| formula | case | method | remark | result |
|---|---|---|---|---|
| H/Si(111) at a coverage of one H on every top-layer Si atom | etch step (*Si)SiHCl2 + HCl(g) → *SiH + SiHCl3(g) (HCl breaking the last Si-Si back bond), 1.15 nm² surface cell | RPBE//r2SCAN+rVV10 | not checked against measurements | reactant adsorption energy (negative if bound) 0.05 eV; reaction energy from separated reactants to separated products -0.96 eV; ΔE<sub>rxn</sub> from isolated reactants to adsorbed products (before desorption) -0.77 eV; desorption energy of the gas-phase product -0.19 eV |
| amorphous SiO<sub>2</sub> slab with an areal density of 4.1 OH per nm² | etch step (*O)3SiF + H2O(g) → (*O)2SiF(OH) + *OH (H2O breaking the Si-O back bond), Si site, starting bonds (Å): F 1.59, O 1.60, O 1.63, O 1.63, cell 1.45 nm² | ωB97M-V//r2SCAN+rVV10 with a CCSD(T) cluster correction | not checked against measurements; one patch of a glass that a learned potential made; one site of one small amorphous model; the reference surface relaxed to a lower form; the surface is metastable, as it has a lower form | adsorption energy before reaction (negative if bound) -0.71 eV; reaction energy from the separated reactants to the product -1.13 eV |
| clean In<sub>2</sub>O<sub>3</sub>(111) slab with the bixbyite structure | ligand transfer O* + COF2 → O-COF* + F*, which hands F to a top In atom (originally bonded to 5 O), 1.78 nm² surface cell | RPBE//r2SCAN+rVV10 | not checked against measurements | adsorption energy before reaction (negative if bound) -0.22 eV; reaction energy from the separated reactants to the product -0.24 eV |